Simulation summary

When an O atom (bonded to 1 In, 1 Ga and 1 Zn; 2.42 Å from the defect) at an O vacancy (charge +2; the missing O was bonded to 1 In, 1 Ga and 1 Zn; nearest metals In at 2.3 Å, Zn at 2.4 Å, Ga at 2.8 Å, In at 3.1 Å and Ga at 3.4 Å) in a-InGaZnO4 at a low density of 5.24 g/cm³ is calculated with HSE06 on r2SCAN geometries (remark: such values missed their lab check; a learned potential made the glass), the ¹⁷O C_Q is 5.44 MHz.